crystal & symmetry & system & functional & remark & result \\
\hline
monoclinic Ir (iridium) & C2/m & neutral monovacancy (site 2 of 2), 27-atom host supercell & PBEsol & - & density of states N(E) averaged over approximately E_F ± 0.4 eV 1.064 states/eV per atom \\
monoclinic VB3 & C2/m & substitutional Ga impurity at the B site (4-fold site), 1/18 substitution & r2SCAN & - & density of states N(E) averaged over approximately E_F ± 0.4 eV 0.194 states/eV per atom \\
Heusler MnFe2Al & Fm-3m & - & HSE06 & not the ground state; doubtful & density of states N(E) averaged over approximately E_F ± 0.4 eV 0.222 states/eV per atom; electron spin polarization in an energy window around E_F 89.28 %; maximum local spin moment 3.370 Bohr magnetons \\
rhombohedral Y3Cu2Ga7 & R-3m & neutral missing Ga atom (6-fold site), 48-atom host supercell & optB88-vdW & - & density of states N(E) averaged over approximately E_F ± 0.4 eV 0.407 states/eV per atom \\
δ′-Ti2N & I41/amd & Bi substituting for Ti, 1 in 20 & HISS & - & density of states N(E) averaged over approximately E_F ± 0.4 eV 0.344 states/eV per atom \\
Ba4ScBi3O12 & Im-3m & Pb substituting for Bi, 1 in 6 & vdW-DF-cx & doubtful: the cells may differ in a second way, such as a distortion that only some of them made, so their differences needn't come from the stated change & density of states N(E) averaged over approximately E_F ± 0.4 eV 0.119 states/eV per atom \\
tetragonal Ca2Pt3AlGe4 & P-4m2 & neutral missing Pt atom (4-fold site), 30-atom host supercell & LDA & - & density of states N(E) averaged over approximately E_F ± 0.4 eV 0.403 states/eV per atom \\
rhombohedral NaCd4As3 & R-3m & substitutional Al impurity at the Cd site (3-fold site), 1/16 substitution & PBEsol & - & density of states N(E) averaged over approximately E_F ± 0.4 eV 0.139 states/eV per atom \\
hexagonal CaPt3Cu2 & P6/mmm & - & r2SCAN & - & density of states N(E) averaged over approximately E_F ± 0.4 eV 0.545 states/eV per atom \\
cubic NbRu2Al & Fm-3m & substitutional Pd impurity at the Ru site, 1/16 substitution & N12 & - & density of states N(E) averaged over approximately E_F ± 0.4 eV 0.306 states/eV per atom \\
rhombohedral CoPt3Se8 & R-3m & substitutional Pd impurity at the Pt site, Pd doping level: 16.7% & r2SCAN+rVV10 & - & density of states N(E) averaged over approximately E_F ± 0.4 eV 0.355 states/eV per atom \\
A15 V3Ge & Pm-3n & - & mBEEF & - & density of states N(E) averaged over approximately E_F ± 0.4 eV 1.214 states/eV per atom \\